amorphous phase of Ta3N5, reaction Ta-N + H2S → Ta-SH + H-N of one molecule with one Ta-N bond, one typical site: 2.09 Å bond, attacked Ta with 5 N neighbors, leaving N with 4 Ta neighbors, angles to the bond 97°, 99° and 148°
functional: r²SCAN+rVV10
remark: barely checked against measurements; a learned potential made the glass; other bonds change too; probably about 0.2 eV too low, to judge by coupled cluster on molecules; the search is unsure in glasses with a metal; the attacked bond doesn't fully break
ETS (vs. free gas + empty glass): 1.83 eV
barrier to reaction from the molecule's energetically most favourable state beside the bond: 0.31 eV

porous OSG (SiCOH) network of composition Si27C18O45H54 with three Si atoms for every two methyl groups, reaction Si-CH3 + CH3OH → Si-OCH3 + CH4 of one molecule with one Si-CH3 bond, scission of one 1.84 Å bond chosen for its low-lying transition state, with 3 O and 1 C around the attacked silicon and 3 H and 1 Si around the leaving carbon, whose other bonds lie 111°, 111° and 112° from it
functional: PBE0-D3(BJ) on r²SCAN+rVV10 geometries
remark: barely checked against measurements; the glass is a bond-switching model; probably about 0.2 eV too low, to judge by coupled cluster on molecules
ETS (vs. free gas + empty glass): 1.59 eV
barrier to reaction from the molecule's energetically most favourable state beside the bond: 2.16 eV

amorphous SiOₓ with x = 1.75 (modelled as Si40O70), reaction Si-Si + HBr → Si-Br + H-Si of one molecule with one Si-Si bond, at one 2.32 Å bond picked as typical, with the attacked Si bonded to 3 O and 1 Si, and the leaving Si to 2 O and 2 Si at angles of 106°, 106° and 117° to the bond
functional: rev-vdW-DF2 on r²SCAN+rVV10 geometries
remark: barely checked against measurements; the glass is a bond-switching model; other bonds change too; probably about 0.2 eV too low, to judge by coupled cluster on molecules
ETS (vs. free gas + empty glass): 2.93 eV
barrier to reaction from the molecule's energetically most favourable state beside the bond: 1.09 eV

bare InN(0001)-2×2 surface with In adatoms, reaction PH3(g) → PH2* + H* (dissociative adsorption; PH2 goes to the In rest atom and H to the In adatom) at an adatom and the nearest rest atom (bare In and bare In), 1.30 nm² supercell
functional: RPBE//r²SCAN+rVV10
remark: r2SCAN+rVV10 missed its lab check on barriers; its electronic state is in doubt
energy of the transition state above the separated reactants: 0.44 eV
Ea,rev: 1.03 eV

amorphous phase of Nb2O5, reaction Nb-O + HF → Nb-F + H-O of one molecule with one Nb-O bond, at a typical Nb–O–Nb linkage of 136°, breaking bond 1.83 Å, target Nb bonded to 5 O, leaving O to 2 Nb
functional: r²SCAN+rVV10
remark: barely checked against measurements; a learned potential made the glass; other bonds change too; probably about 0.2 eV too low, to judge by coupled cluster on molecules; the search is unsure in glasses with a metal; the attacked bond doesn't fully break; a higher saddle may lie on the way
ETS (vs. free gas + empty glass): 0.33 eV
barrier to reaction from the molecule's energetically most favourable state beside the bond: 0.93 eV

amorphous GeSe2, reaction Ge-Se + NH3 → Ge-NH2 + H-Se of one molecule with one Ge-Se bond, at one 2.38 Å bond picked as typical, with the attacked Ge bonded to 4 Se, and the leaving Se to 2 Ge at an angle of 80° to the bond
functional: r²SCAN+rVV10
remark: barely checked against measurements; a learned potential made the glass; probably about 0.2 eV too low, to judge by coupled cluster on molecules; a higher saddle may lie on the way
ETS (vs. free gas + empty glass): 0.99 eV
barrier to reaction from the molecule's energetically most favourable state beside the bond: 1.50 eV

α-cristobalite SiO2(101) surface with a single-silanol density of 4.9 nm⁻², reaction O-AlMe2* + O3 → O-AlMe(OOOMe)* (oxidant's insertion; following O-H* + AlMe3 → O-AlMe2* + CH4; the grafted Al is bonded to one O and one OH of the surface), 1.63 nm² supercell
functional: HSE06-D3(BJ)//r²SCAN+rVV10
remark: not checked against measurements; a barrierless path may exist; a lower path may exist; one determinant describes ozone poorly
energy of the transition state above the separated reactants: -0.63 eV
Ea,rev: 2.59 eV

NH2/NH-terminated a-Si3N4 (4.3 NH2 nm⁻², 4.3 NH nm⁻²), etch step (*N)SiF3 + HF(g) + HF(g) → *NH + HF(g) + SiF4(g) (HF breaking the last Si-N back bond, with a second HF as the proton's relay; once the site has reacted with 2 HF), at the Si atom initially coordinated to three F at 1.57, 1.58 and 1.59 Å and one N at 1.68 Å, breaking the 1.68 Å bond, 1.16 nm² supercell
functional: r²SCAN+rVV10
remark: this method missed its lab check on barriers; a barrierless path may exist; a higher saddle may lie on the way; its edge-sharing tetrahedra may be unusually reactive; one patch of a glass that a learned potential made; one site of one small amorphous model; the reference surface relaxed to a lower form; the saddle covers only a later part of the step; the surface is metastable, as it has a lower form
ΔETS vs. isolated reactants: -0.73 eV